formula  case  theory  result
monoclinic HfO2(001) hydroxylated to 7.6 bridged OH groups/nm²  F atom (bonded to B, and to Hf of the surface) of intact adsorbed BF3, coverage 0.95 per nm²  r2SCAN+rVV10  interatomic distance between bonded F and B atoms 1.50 Å; interatomic distance of the F-Hf bond (adsorbate to substrate) 2.23 Å; height above the topmost non-hydrogen atom of the adsorbate-free surface 1.0 Å
clean (-111)-oriented monoclinic ZrO2 surface  F atom (bonded to B, and to Zr of the surface; one of 2 alike) of intact adsorbed BF3, coverage 0.75 per nm²  r2SCAN+rVV10  interatomic distance between bonded F and B atoms 1.47 Å; interatomic distance of the F-Zr bond (adsorbate to substrate) 2.32 Å; height above the topmost non-hydrogen atom of the adsorbate-free surface 1.2 Å